First-principles data

Ag4 Ba1 Ge2 (space group Cmmm) | DFT-r2SCAN | unscreened Drude plasma energy: 5.16 eV | minimum principal-axis bare plasma energy ħω_p,min: 4.57 eV | lowest-energy plasmon: 10.64 eV | −ε′/ε″ (633 nm): 0.25 | solar absorptivity of the opaque material: 40 % | T_lum (film thickness 10 nm): 37 %
Ba1 Ge2 Ru2 (space group I4/mmm) | DFT-r2SCAN | unscreened Drude plasma energy: 2.86 eV | minimum principal-axis bare plasma energy ħω_p,min: 2.53 eV | lowest-energy plasmon: 12.38 eV | solar absorptivity of the opaque material: 56 % | T_lum (film thickness 10 nm): 34 % | width of the hyperbolic frequency range: 0.00 eV